Calculated properties

| Formula | Case | Theory | Remark | Peak total electron-impact ionization cross section [Å²] |
|---|---|---|---|---|
| gaseous PH3 | name: phosphine | binary-encounter-Bethe (BEB) theory on G0W0 levels//ωB97X-D3(BJ) | this method missed its lab check | 5.08 |